DFT results

* IGZO (No. 10), N_O center, Ga and Zn ordered in rows, charge +1, spin 1, on the O site with 2 Ga and 2 Zn at a mean 1.99 Å, about Cs symmetry, nucleus: In with 6 O at 2.14 to 2.21 Å, 4.59 Å from the atom with the most spin, mean of 2 alike: DD-PBE0 on HSE06 geometries (remark: this charge is never the stable one; the isotropic part lacks core polarization) A_iso(¹¹⁵In) -11.7 MHz, ¹¹⁵In anisotropic HF coupling A_aniso (A∥ = A_iso + 2A_aniso) 0.61 MHz